Computed values

r²SCAN run on tetragonal Gd3Mg2Si3O11N [I-4, No. 82] finished: bulk elastic modulus = 165 GPa
r²SCAN run on (311)-oriented cubic Co2NiSi surface [F-43m, No. 216] finished: E_surf = 2.13 J/m2
r²SCAN run on hexagonal Zr4C3As [P6_3/mmc, No. 194] finished: modulus of rigidity (G) = 135 GPa, Young's modulus = 329 GPa
r²SCAN run on hexagonal Na2Ti4Nb5N11 [P-6m2, No. 187] finished: modulus of rigidity (G) = 147 GPa, Young's modulus = 361 GPa